DFT (PBEsol) predicts that GaAlSb2 (Pmn21) has a conduction-band effective mass of 0.14 m₀.

DFT (PBEsol) gives ZnIn2S4 (zinc indium sulfide) (P-42m, no. 111) a conduction-band effective mass of 0.18 m₀.

HISS gives La4Al3GaO12 (lanthanum aluminum gallium oxide) (P-1, no. 2) a conduction-band effective mass of 0.58 m₀.

DFT (PBEsol) gives Br2CsF2Rb (Cmcm, no. 63) a conduction-band effective mass of 1.13 m₀.

r²SCAN+D3(BJ) predicts that AlSe (aluminum monoselenide) (Cmcm, no. 63) (remark: doubtful) has a conduction-band effective mass of 0.47 m₀.

DFT-LDA predicts that a 2D slab of stibnite antimony trisulfide (Pnma, no. 62) (1-layer) has a conduction-band effective mass of 0.19 m₀.

DFT (r2SCAN) predicts that CsK2Br3 (cesium potassium bromide) (Immm, no. 71) has a conduction-band effective mass of 0.39 m₀.

DFT (r2SCAN) predicts that Zn2WMoN4 (zinc tungsten molybdenum nitride) (P-6m2, no. 187) has a conduction-band effective mass of 0.50 m₀.

DFT-LDA gives LiScPdSn intermetallic (F-43m, no. 216) (remark: doubtful) a conduction-band effective mass of 1.11 m₀.

DFT (r2SCAN) predicts that BaH2SSr (C2/m, no. 12) has a conduction-band effective mass of 0.78 m₀.

DFT (PBEsol) gives AlInN4ScY (Cm, no. 8) a conduction-band effective mass of 0.47 m₀.

mBEEF gives Pd3V2S8 (palladium vanadium sulfide) (P-3m1, no. 164) a conduction-band effective mass of 0.85 m₀.

DFT (r2SCAN) gives BaSr3Ca4Sn4 intermetallic (Pm, no. 6) a conduction-band effective mass of 0.24 m₀.

hybrid DFT (HSE06) predicts that H2Mg2PRa2Sb (Pm, no. 6) has a conduction-band effective mass of 0.32 m₀.

rVV10 gives a 2D slab of ordered WS1.5Te0.5 (P2/m, no. 10) (1-layer) a conduction-band effective mass of 0.46 m₀.

WC predicts that Pb3S2Se (P21/m, no. 11) (remark: doubtful) has a conduction-band effective mass of 0.13 m₀.

vdW-DF3-opt2 gives Cu2HfS2Se (C2/m) (remark: doubtful) a conduction-band effective mass of 0.97 m₀.

DFT-LDA predicts that USb2O6 (C2/m) (remark: doubtful: the result may have an error that comes from the set-up or the analysis) has a conduction-band effective mass of 6.72 m₀.

DFT (PBEsol) gives ordered Cd0.8Zn0.2S (R3m, no. 160) a conduction-band effective mass of 0.12 m₀.

DFT-LDA predicts that Ba2HfOS3 (Immm, no. 71) has a conduction-band effective mass of 0.57 m₀.

vdW-DF-cx gives a 2D slab of diindium pentatelluride(II) (1-layer) a conduction-band effective mass of 0.48 m₀.

r²SCAN+D3(BJ)-ATM predicts that OSSb2Se (C2/m, no. 12) has a conduction-band effective mass of 0.31 m₀.

GLLB-SC gives Sc2C3N6 (C2/m) a conduction-band effective mass of 1.00 m₀.

vdW-DF2 gives Ga4SSeSi2 (I-4, no. 82) a conduction-band effective mass of 0.03 m₀.